At the r²SCAN level, a germanium substitutional on gallium in Ga2MoTi2 (P4/mbm, tetragonal) (sublattice concentration 1/12) shows an electronic density of states near the Fermi level (within about 0.4 eV) of 0.593 states/eV per atom.
At the SG4 level, 2H-tantalum(IV) selenide shows an electronic density of states near the Fermi level (within about 0.4 eV) of 0.645 states/eV per atom.